Relaxed structures from a DFT study of Mo(CO)6 adsorbed on Mo(321) precovered with 10.8 NH per nm²

They can include metastable forms and reference structures, such as a clean host or a free molecule. Learned potentials proposed many of the starting structures, and made any amorphous part.

A slab (C6H18Mo100N18O6), relaxed in rev-vdW-DF2 with the first 45 atoms held:
148
Lattice="13.6343 0 0 -5.9991 12.2436 0 0 0 30" pbc="T T F"
Mo 0 0 6
Mo 2.363 1.36 6
Mo 4.727 2.721 6
Mo 7.09 4.081 6
Mo 9.453 5.442 6
Mo -1.818 6.802 6
Mo 0.545 8.162 6
Mo 2.909 9.523 6
Mo 5.272 10.883 6
Mo 9.271 0.291 6.841
Mo 11.635 1.652 6.841
Mo 0.364 3.012 6.841
Mo 2.727 4.373 6.841
Mo 5.09 5.733 6.841
Mo 7.453 7.093 6.841
Mo -3.818 8.454 6.841
Mo -1.454 9.814 6.841
Mo 0.909 11.175 6.841
Mo 4.908 0.583 7.683
Mo 7.272 1.943 7.683
Mo 9.635 3.304 7.683
Mo -1.636 4.664 7.683
Mo 0.727 6.025 7.683
Mo 3.09 7.385 7.683
Mo 5.454 8.745 7.683
Mo 7.817 10.106 7.683
Mo -3.454 11.466 7.683
Mo 0.545 0.875 8.525
Mo 2.909 2.235 8.525
Mo 5.272 3.595 8.525
Mo 7.635 4.956 8.525
Mo 9.998 6.316 8.525
Mo -1.272 7.677 8.525
Mo 1.091 9.037 8.525
Mo 3.454 10.397 8.525
Mo 5.817 11.758 8.525
Mo 9.817 1.166 9.366
Mo 12.18 2.526 9.366
Mo 0.909 3.887 9.366
Mo 3.272 5.247 9.366
Mo 5.636 6.608 9.366
Mo 7.999 7.968 9.366
Mo -3.272 9.328 9.366
Mo -0.909 10.689 9.366
Mo 1.454 12.049 9.366
Mo 3.091 0.107 10.198
Mo 5.454 1.467 10.197
Mo 7.818 2.828 10.198
Mo 10.181 4.188 10.198
Mo -1.09 5.549 10.198
Mo 1.273 6.909 10.198
Mo 3.636 8.269 10.198
Mo 6 9.63 10.198
Mo -5.271 10.99 10.198
Mo 12.385 0.412 11.02
Mo 1.114 1.774 11.021
Mo 3.476 3.134 11.021
Mo 5.84 4.494 11.02
Mo 8.204 5.854 11.021
Mo -3.068 7.215 11.022
Mo -0.705 8.575 11.021
Mo 1.659 9.935 11.021
Mo 4.022 11.296 11.019
Mo 7.999 0.678 11.941
Mo 10.362 2.037 11.94
Mo -0.908 3.398 11.939
Mo 1.454 4.758 11.942
Mo 3.817 6.119 11.94
Mo 6.182 7.479 11.941
Mo 8.545 8.839 11.942
Mo -2.727 10.199 11.942
Mo -0.364 11.56 11.94
Mo 3.665 1.038 12.764
Mo 6.03 2.397 12.762
Mo 8.394 3.757 12.765
Mo 10.756 5.119 12.766
Mo -0.515 6.48 12.764
Mo 1.848 7.84 12.763
Mo 4.213 9.2 12.763
Mo 6.575 10.559 12.763
Mo -4.695 11.921 12.764
Mo 12.953 1.296 13.554
Mo 1.68 2.657 13.559
Mo 4.043 4.017 13.556
Mo 6.407 5.377 13.554
Mo 8.771 6.737 13.559
Mo -2.5 8.098 13.56
Mo -0.137 9.459 13.558
Mo 2.226 10.819 13.553
Mo 4.589 12.178 13.555
Mo 5.894 0.117 14.434
Mo 8.256 1.474 14.44
Mo 10.62 2.837 14.434
Mo -0.65 4.2 14.432
Mo 1.712 5.56 14.435
Mo 4.075 6.921 14.434
Mo 6.439 8.279 14.436
Mo 8.802 9.639 14.435
Mo -2.469 11 14.436
N 3.973 0.689 14.856
N 6.333 2.05 14.851
N 8.699 3.408 14.857
N 11.064 4.767 14.858
N -0.209 6.132 14.855
N 2.153 7.493 14.855
N 4.517 8.852 14.855
N 6.881 10.212 14.855
N -4.39 11.572 14.855
N 11.534 1.042 15.002
N 0.257 2.407 15.01
N 2.624 3.768 15.011
N 4.984 5.132 15.004
N 7.348 6.485 15.01
N 9.714 7.847 15.012
N -1.556 9.209 15.011
N 0.807 10.569 15.007
N 3.171 11.928 15.009
H 5.988 2.722 15.544
H 8.35 4.086 15.544
H 3.628 1.359 15.552
H 10.718 5.435 15.557
H -0.555 6.8 15.554
H 1.809 8.162 15.553
H 4.172 9.52 15.555
H 6.534 10.882 15.551
H -4.736 12.242 15.552
H 11.567 0.854 16.012
H 0.272 2.206 16.018
H 2.652 3.567 16.018
H 5.027 4.923 16.007
H 7.361 6.27 16.015
H 9.737 7.643 16.018
H -1.529 9.007 16.018
H 0.845 10.381 16.016
H 3.192 11.695 16.008
O 6.61 3.872 17.609
O 11.033 2.581 17.874
O 1.805 11.519 18.084
C 7.248 3.185 18.286
C 10.065 2.389 18.471
C 7.994 0.3 18.581
Mo 8.367 2.057 19.582
C 6.675 1.736 20.713
C 8.755 3.769 20.658
C 9.487 0.983 20.94
O 5.726 1.561 21.341
O 8.969 4.724 21.264
O 10.114 0.389 21.7

A slab (C6H18Mo100N18O6), relaxed in rev-vdW-DF2 with the first 45 atoms held:
148
Lattice="13.6343 0 0 -5.9991 12.2436 0 0 0 30" pbc="T T F"
Mo 0 0 6
Mo 2.363 1.36 6
Mo 4.727 2.721 6
Mo 7.09 4.081 6
Mo 9.453 5.442 6
Mo -1.818 6.802 6
Mo 0.545 8.162 6
Mo 2.909 9.523 6
Mo 5.272 10.883 6
Mo 9.271 0.291 6.841
Mo 11.635 1.652 6.841
Mo 0.364 3.012 6.841
Mo 2.727 4.373 6.841
Mo 5.09 5.733 6.841
Mo 7.453 7.093 6.841
Mo -3.818 8.454 6.841
Mo -1.454 9.814 6.841
Mo 0.909 11.175 6.841
Mo 4.908 0.583 7.683
Mo 7.272 1.943 7.683
Mo 9.635 3.304 7.683
Mo -1.636 4.664 7.683
Mo 0.727 6.025 7.683
Mo 3.09 7.385 7.683
Mo 5.454 8.745 7.683
Mo 7.817 10.106 7.683
Mo -3.454 11.466 7.683
Mo 0.545 0.875 8.525
Mo 2.909 2.235 8.525
Mo 5.272 3.595 8.525
Mo 7.635 4.956 8.525
Mo 9.998 6.316 8.525
Mo -1.272 7.677 8.525
Mo 1.091 9.037 8.525
Mo 3.454 10.397 8.525
Mo 5.817 11.758 8.525
Mo 9.817 1.166 9.366
Mo 12.18 2.526 9.366
Mo 0.909 3.887 9.366
Mo 3.272 5.247 9.366
Mo 5.636 6.608 9.366
Mo 7.999 7.968 9.366
Mo -3.272 9.328 9.366
Mo -0.909 10.689 9.366
Mo 1.454 12.049 9.366
Mo 3.091 0.107 10.198
Mo 5.455 1.467 10.197
Mo 7.818 2.828 10.198
Mo 10.181 4.188 10.198
Mo -1.09 5.548 10.198
Mo 1.273 6.909 10.198
Mo 3.636 8.269 10.198
Mo 6 9.629 10.198
Mo -5.271 10.99 10.197
Mo 12.384 0.413 11.021
Mo 1.113 1.774 11.02
Mo 3.476 3.134 11.021
Mo 5.84 4.494 11.021
Mo 8.203 5.854 11.021
Mo -3.068 7.214 11.021
Mo -0.705 8.575 11.021
Mo 1.659 9.935 11.021
Mo 4.022 11.296 11.022
Mo 7.999 0.676 11.942
Mo 10.362 2.036 11.942
Mo -0.909 3.397 11.941
Mo 1.455 4.757 11.941
Mo 3.818 6.118 11.941
Mo 6.181 7.478 11.941
Mo 8.544 8.838 11.941
Mo -2.727 10.199 11.94
Mo -0.363 11.56 11.939
Mo 3.667 1.037 12.763
Mo 6.028 2.398 12.761
Mo 8.393 3.758 12.763
Mo 10.756 5.117 12.764
Mo -0.514 6.479 12.764
Mo 1.849 7.839 12.764
Mo 4.212 9.199 12.764
Mo 6.575 10.559 12.763
Mo -4.697 11.92 12.759
Mo 12.952 1.295 13.555
Mo 1.68 2.657 13.558
Mo 4.044 4.016 13.558
Mo 6.406 5.377 13.557
Mo 8.771 6.736 13.559
Mo -2.5 8.096 13.558
Mo -0.138 9.459 13.556
Mo 2.226 10.817 13.559
Mo 4.59 12.178 13.559
Mo 5.895 0.118 14.432
Mo 8.259 1.474 14.434
Mo 10.62 2.836 14.435
Mo -0.651 4.198 14.435
Mo 1.711 5.558 14.435
Mo 4.075 6.919 14.437
Mo 6.439 8.28 14.435
Mo 8.805 9.636 14.433
Mo -2.471 10.998 14.432
N 6.338 2.051 14.847
N -4.395 11.571 14.844
N 3.975 0.684 14.862
N 8.698 3.408 14.854
N 11.061 4.768 14.856
N -0.21 6.131 14.856
N 2.153 7.491 14.856
N 4.518 8.851 14.857
N 6.884 10.212 14.854
N 11.534 1.045 15.01
N 0.258 2.409 15.007
N 2.624 3.765 15.011
N 4.985 5.13 15.008
N 7.349 6.487 15.009
N 9.715 7.845 15.011
N -1.558 9.208 15.007
N 0.804 10.569 15.009
N 3.17 11.926 15.012
H 3.619 1.364 15.544
H 6.002 2.717 15.549
H -4.749 12.229 15.545
H 8.35 4.074 15.553
H 10.716 5.438 15.552
H -0.554 6.799 15.554
H 1.808 8.159 15.554
H 4.174 9.52 15.554
H 6.545 10.883 15.553
H 11.568 0.843 16.017
H 0.281 2.188 16.009
H 2.653 3.57 16.019
H 5.012 4.909 16.01
H 7.369 6.28 16.016
H 9.743 7.642 16.018
H -1.524 9.017 16.015
H 0.815 10.361 16.015
H 3.193 11.721 16.019
O 5.015 3.004 17.702
O 1.057 0.635 17.771
O -0.811 10.493 18
C 4.567 2.138 18.322
C 2.048 0.63 18.367
C -1.346 11.392 18.488
Mo 3.747 0.685 19.519
C 2.873 2.177 20.634
C 5.414 0.773 20.726
C -3.083 11.519 20.772
O 2.383 3.012 21.256
O 6.348 0.822 21.397
O -3.547 10.731 21.471

A slab (C6H18Mo100N18O6), relaxed in rev-vdW-DF2 with the first 45 atoms held:
148
Lattice="13.6343 0 0 -5.9991 12.2436 0 0 0 30" pbc="T T F"
Mo 0 0 6
Mo 2.363 1.36 6
Mo 4.727 2.721 6
Mo 7.09 4.081 6
Mo 9.453 5.442 6
Mo -1.818 6.802 6
Mo 0.545 8.162 6
Mo 2.909 9.523 6
Mo 5.272 10.883 6
Mo 9.271 0.291 6.841
Mo 11.635 1.652 6.841
Mo 0.364 3.012 6.841
Mo 2.727 4.373 6.841
Mo 5.09 5.733 6.841
Mo 7.453 7.093 6.841
Mo -3.818 8.454 6.841
Mo -1.454 9.814 6.841
Mo 0.909 11.175 6.841
Mo 4.908 0.583 7.683
Mo 7.272 1.943 7.683
Mo 9.635 3.304 7.683
Mo -1.636 4.664 7.683
Mo 0.727 6.025 7.683
Mo 3.09 7.385 7.683
Mo 5.454 8.745 7.683
Mo 7.817 10.106 7.683
Mo -3.454 11.466 7.683
Mo 0.545 0.875 8.525
Mo 2.909 2.235 8.525
Mo 5.272 3.595 8.525
Mo 7.635 4.956 8.525
Mo 9.998 6.316 8.525
Mo -1.272 7.677 8.525
Mo 1.091 9.037 8.525
Mo 3.454 10.397 8.525
Mo 5.817 11.758 8.525
Mo 9.817 1.166 9.366
Mo 12.18 2.526 9.366
Mo 0.909 3.887 9.366
Mo 3.272 5.247 9.366
Mo 5.636 6.608 9.366
Mo 7.999 7.968 9.366
Mo -3.272 9.328 9.366
Mo -0.909 10.689 9.366
Mo 1.454 12.049 9.366
Mo 3.091 0.108 10.198
Mo 5.455 1.468 10.197
Mo 7.818 2.828 10.198
Mo 10.181 4.188 10.198
Mo -1.09 5.548 10.198
Mo 1.273 6.909 10.198
Mo 3.636 8.27 10.198
Mo 6 9.63 10.198
Mo -5.271 10.99 10.197
Mo 12.384 0.413 11.021
Mo 1.113 1.774 11.02
Mo 3.477 3.134 11.021
Mo 5.84 4.494 11.021
Mo 8.203 5.854 11.021
Mo -3.068 7.215 11.021
Mo -0.705 8.575 11.021
Mo 1.659 9.936 11.021
Mo 4.022 11.296 11.022
Mo 8 0.676 11.942
Mo 10.363 2.037 11.942
Mo -0.908 3.398 11.941
Mo 1.455 4.758 11.942
Mo 3.818 6.119 11.941
Mo 6.181 7.479 11.941
Mo 8.545 8.838 11.941
Mo -2.726 10.199 11.941
Mo -0.362 11.56 11.939
Mo 3.667 1.038 12.763
Mo 6.029 2.398 12.762
Mo 8.393 3.759 12.764
Mo 10.756 5.118 12.764
Mo -0.515 6.48 12.764
Mo 1.848 7.84 12.764
Mo 4.212 9.2 12.764
Mo 6.575 10.56 12.763
Mo -4.697 11.921 12.761
Mo 12.952 1.296 13.556
Mo 1.681 2.657 13.558
Mo 4.044 4.017 13.557
Mo 6.407 5.377 13.556
Mo 8.771 6.736 13.559
Mo -2.5 8.097 13.559
Mo -0.137 9.459 13.556
Mo 2.226 10.817 13.559
Mo 4.59 12.178 13.559
Mo 5.895 0.118 14.432
Mo 8.259 1.474 14.434
Mo 10.621 2.837 14.436
Mo -0.651 4.199 14.435
Mo 1.712 5.559 14.435
Mo 4.075 6.92 14.436
Mo 6.439 8.28 14.435
Mo 8.804 9.637 14.433
Mo -2.471 10.999 14.433
N 6.338 2.051 14.848
N -4.395 11.571 14.847
N 3.976 0.684 14.864
N 8.698 3.408 14.854
N 11.062 4.769 14.855
N -0.21 6.132 14.855
N 2.153 7.492 14.855
N 4.518 8.852 14.856
N 6.883 10.212 14.854
N 11.535 1.045 15.01
N 0.258 2.41 15.007
N 2.625 3.766 15.01
N 4.985 5.132 15.007
N 7.35 6.487 15.01
N 9.715 7.845 15.012
N -1.558 9.209 15.007
N 0.804 10.57 15.009
N 3.171 11.927 15.012
H 3.621 1.365 15.545
H -4.748 12.229 15.548
H 6.001 2.717 15.55
H 8.35 4.074 15.553
H 10.716 5.438 15.553
H -0.553 6.801 15.554
H 1.807 8.16 15.553
H 4.173 9.521 15.553
H 6.544 10.882 15.553
H 11.57 0.843 16.017
H 0.28 2.189 16.009
H 2.654 3.571 16.019
H 5.011 4.911 16.009
H 7.37 6.279 16.016
H 9.742 7.642 16.019
H -1.523 9.018 16.016
H 0.815 10.365 16.016
H 3.193 11.722 16.019
O 5.009 3.073 17.695
O 1.054 0.694 17.794
O -0.848 10.607 17.99
C 4.555 2.223 18.334
C 2.039 0.711 18.398
C -1.369 11.498 18.507
Mo 3.737 0.787 19.549
C 5.412 0.886 20.746
C 2.867 2.285 20.662
C -3.088 11.627 20.814
O 2.381 3.124 21.283
O 6.349 0.943 21.412
O -3.551 10.843 21.518

A slab (C6H18Mo100N18O6), relaxed in rev-vdW-DF2 with the first 45 atoms held:
148
Lattice="13.6343 0 0 -5.9991 12.2436 0 0 0 30" pbc="T T F"
Mo 0 0 6
Mo 2.363 1.36 6
Mo 4.727 2.721 6
Mo 7.09 4.081 6
Mo 9.453 5.442 6
Mo -1.818 6.802 6
Mo 0.545 8.162 6
Mo 2.909 9.523 6
Mo 5.272 10.883 6
Mo 9.271 0.291 6.841
Mo 11.635 1.652 6.841
Mo 0.364 3.012 6.841
Mo 2.727 4.373 6.841
Mo 5.09 5.733 6.841
Mo 7.453 7.093 6.841
Mo -3.818 8.454 6.841
Mo -1.454 9.814 6.841
Mo 0.909 11.175 6.841
Mo 4.908 0.583 7.683
Mo 7.272 1.943 7.683
Mo 9.635 3.304 7.683
Mo -1.636 4.664 7.683
Mo 0.727 6.025 7.683
Mo 3.09 7.385 7.683
Mo 5.454 8.745 7.683
Mo 7.817 10.106 7.683
Mo -3.454 11.466 7.683
Mo 0.545 0.875 8.525
Mo 2.909 2.235 8.525
Mo 5.272 3.595 8.525
Mo 7.635 4.956 8.525
Mo 9.998 6.316 8.525
Mo -1.272 7.677 8.525
Mo 1.091 9.037 8.525
Mo 3.454 10.397 8.525
Mo 5.817 11.758 8.525
Mo 9.817 1.166 9.366
Mo 12.18 2.526 9.366
Mo 0.909 3.887 9.366
Mo 3.272 5.247 9.366
Mo 5.636 6.608 9.366
Mo 7.999 7.968 9.366
Mo -3.272 9.328 9.366
Mo -0.909 10.689 9.366
Mo 1.454 12.049 9.366
Mo 3.091 0.107 10.198
Mo 5.454 1.467 10.198
Mo 7.818 2.828 10.198
Mo 10.181 4.188 10.198
Mo -1.09 5.548 10.198
Mo 1.273 6.909 10.198
Mo 3.636 8.269 10.198
Mo 6 9.63 10.197
Mo -5.271 10.99 10.198
Mo 12.384 0.413 11.02
Mo 1.114 1.773 11.021
Mo 3.477 3.133 11.022
Mo 5.839 4.494 11.021
Mo 8.203 5.854 11.021
Mo -3.068 7.214 11.02
Mo -0.704 8.575 11.02
Mo 1.659 9.936 11.021
Mo 4.022 11.296 11.021
Mo 7.999 0.676 11.942
Mo 10.362 2.037 11.941
Mo -0.908 3.397 11.941
Mo 1.455 4.758 11.942
Mo 3.818 6.118 11.942
Mo 6.181 7.479 11.94
Mo 8.545 8.839 11.941
Mo -2.727 10.199 11.94
Mo -0.363 11.56 11.94
Mo 3.667 1.038 12.765
Mo 6.029 2.398 12.764
Mo 8.393 3.758 12.763
Mo 10.757 5.118 12.764
Mo -0.515 6.478 12.764
Mo 1.849 7.84 12.764
Mo 4.211 9.2 12.764
Mo 6.575 10.559 12.762
Mo -4.695 11.919 12.762
Mo 12.952 1.296 13.554
Mo 1.681 2.655 13.559
Mo 4.045 4.016 13.559
Mo 6.407 5.378 13.557
Mo 8.771 6.738 13.554
Mo -2.5 8.096 13.556
Mo -0.136 9.458 13.554
Mo 2.226 10.819 13.559
Mo 4.589 12.179 13.558
Mo 5.895 0.117 14.434
Mo 8.257 1.478 14.435
Mo 10.62 2.837 14.435
Mo -0.651 4.197 14.436
Mo 1.712 5.558 14.435
Mo 4.076 6.919 14.436
Mo 6.44 8.28 14.433
Mo 8.803 9.636 14.44
Mo -2.468 10.997 14.433
N 3.973 0.685 14.858
N 6.335 2.049 14.856
N 8.698 3.41 14.855
N 11.062 4.77 14.855
N -0.209 6.13 14.855
N 2.154 7.49 14.855
N 4.518 8.851 14.856
N 6.881 10.212 14.853
N -4.389 11.571 14.851
N 11.532 1.049 15.006
N 0.259 2.404 15.009
N 2.624 3.766 15.011
N 4.988 5.128 15.011
N 7.35 6.487 15.005
N 9.716 7.845 15.012
N -1.554 9.205 15.004
N 0.804 10.568 15.01
N 3.17 11.929 15.011
H 1.262 0.003 15.54
H 6.537 10.886 15.545
H 3.626 1.354 15.555
H 5.991 2.718 15.554
H 8.354 4.08 15.553
H 10.716 5.437 15.555
H -0.555 6.8 15.552
H 1.808 8.159 15.553
H 4.173 9.521 15.553
H 11.579 0.841 16.01
H 0.272 2.184 16.013
H 2.646 3.561 16.018
H 5.017 4.926 16.018
H 7.385 6.3 16.013
H 9.739 7.615 16.012
H -1.52 9.018 16.013
H 0.818 10.365 16.018
H 3.197 11.728 16.019
O 7.404 12.094 17.581
O 8.163 7.372 18.074
O -1.958 10.301 18.098
C 7.94 11.339 18.273
C 8.397 8.38 18.588
C -2.98 10.234 18.63
Mo -4.775 10.094 19.623
C 7.065 9.942 20.622
C -4.281 11.753 20.739
C -3.881 8.909 21.05
O 6.057 9.857 21.172
O 1.994 0.432 21.369
O -3.385 8.248 21.853

A slab (C6H18Mo100N18O6), relaxed in rev-vdW-DF2 with the first 45 atoms held:
148
Lattice="13.6343 0 0 -5.9991 12.2436 0 0 0 30" pbc="T T F"
Mo 0 0 6
Mo 2.363 1.36 6
Mo 4.727 2.721 6
Mo 7.09 4.081 6
Mo 9.453 5.442 6
Mo -1.818 6.802 6
Mo 0.545 8.162 6
Mo 2.909 9.523 6
Mo 5.272 10.883 6
Mo 9.271 0.291 6.841
Mo 11.635 1.652 6.841
Mo 0.364 3.012 6.841
Mo 2.727 4.373 6.841
Mo 5.09 5.733 6.841
Mo 7.453 7.093 6.841
Mo -3.818 8.454 6.841
Mo -1.454 9.814 6.841
Mo 0.909 11.175 6.841
Mo 4.908 0.583 7.683
Mo 7.272 1.943 7.683
Mo 9.635 3.304 7.683
Mo -1.636 4.664 7.683
Mo 0.727 6.025 7.683
Mo 3.09 7.385 7.683
Mo 5.454 8.745 7.683
Mo 7.817 10.106 7.683
Mo -3.454 11.466 7.683
Mo 0.545 0.875 8.525
Mo 2.909 2.235 8.525
Mo 5.272 3.595 8.525
Mo 7.635 4.956 8.525
Mo 9.998 6.316 8.525
Mo -1.272 7.677 8.525
Mo 1.091 9.037 8.525
Mo 3.454 10.397 8.525
Mo 5.817 11.758 8.525
Mo 9.817 1.166 9.366
Mo 12.18 2.526 9.366
Mo 0.909 3.887 9.366
Mo 3.272 5.247 9.366
Mo 5.636 6.608 9.366
Mo 7.999 7.968 9.366
Mo -3.272 9.328 9.366
Mo -0.909 10.689 9.366
Mo 1.454 12.049 9.366
Mo 3.091 0.107 10.197
Mo 5.455 1.468 10.198
Mo 7.818 2.828 10.197
Mo 10.181 4.188 10.198
Mo -1.09 5.548 10.198
Mo 1.273 6.909 10.198
Mo 3.636 8.27 10.198
Mo 6 9.63 10.198
Mo -5.271 10.99 10.198
Mo 12.385 0.413 11.021
Mo 1.113 1.773 11.021
Mo 3.477 3.134 11.02
Mo 5.84 4.494 11.021
Mo 8.203 5.855 11.021
Mo -3.068 7.215 11.021
Mo -0.705 8.575 11.021
Mo 1.659 9.935 11.021
Mo 4.022 11.296 11.021
Mo 8 0.677 11.939
Mo 10.363 2.037 11.942
Mo -0.908 3.397 11.942
Mo 1.455 4.758 11.941
Mo 3.818 6.118 11.942
Mo 6.181 7.479 11.941
Mo 8.545 8.839 11.941
Mo -2.726 10.198 11.941
Mo -0.363 11.56 11.941
Mo 3.666 1.037 12.761
Mo 6.03 2.398 12.763
Mo 8.392 3.759 12.762
Mo 10.757 5.119 12.764
Mo -0.515 6.478 12.764
Mo 1.849 7.84 12.764
Mo 4.212 9.2 12.764
Mo 6.576 10.56 12.764
Mo -4.696 11.921 12.763
Mo 12.953 1.295 13.559
Mo 1.682 2.656 13.556
Mo 4.044 4.017 13.558
Mo 6.408 5.377 13.557
Mo 8.77 6.737 13.556
Mo -2.5 8.097 13.559
Mo -0.136 9.457 13.558
Mo 2.226 10.819 13.556
Mo 4.589 12.177 13.559
Mo 5.892 0.116 14.433
Mo 8.259 1.478 14.432
Mo 10.623 2.834 14.434
Mo -0.65 4.197 14.436
Mo 1.713 5.559 14.435
Mo 4.075 6.919 14.435
Mo 6.438 8.28 14.436
Mo 8.803 9.64 14.435
Mo -2.466 10.997 14.433
N 3.968 0.688 14.846
N 8.702 3.411 14.847
N 6.339 2.044 14.863
N 11.062 4.768 14.854
N -0.209 6.129 14.855
N 2.154 7.492 14.855
N 4.517 8.852 14.855
N 6.881 10.212 14.856
N -4.387 11.572 14.854
N 11.533 1.043 15.012
N 0.264 2.405 15.01
N 2.622 3.77 15.007
N 4.989 5.126 15.01
N 7.349 6.491 15.007
N 9.713 7.847 15.01
N -1.555 9.206 15.012
N 0.806 10.569 15.007
N 3.168 11.93 15.009
H 3.615 1.346 15.547
H 5.984 2.725 15.544
H 8.364 4.077 15.55
H 1.272 -0.001 15.553
H 10.714 5.434 15.553
H -0.554 6.798 15.553
H 1.81 8.161 15.554
H 4.171 9.52 15.554
H 6.537 10.881 15.553
H 11.556 0.838 16.019
H 0.298 2.203 16.017
H 2.645 3.549 16.009
H 5.018 4.931 16.019
H 7.374 6.27 16.009
H 9.733 7.64 16.016
H -1.528 9.002 16.019
H 0.842 10.378 16.016
H 3.179 11.724 16.015
O 7.377 4.402 17.698
O 3.449 2.027 17.795
O 1.563 11.911 17.991
C 6.939 3.542 18.335
C 4.436 2.029 18.396
C 7.036 0.562 18.497
Mo 6.138 2.09 19.543
C 7.818 2.184 20.732
C 5.268 3.571 20.677
C 5.322 0.67 20.795
O 4.782 4.398 21.314
O 8.759 2.238 21.393
O -1.135 12.119 21.491
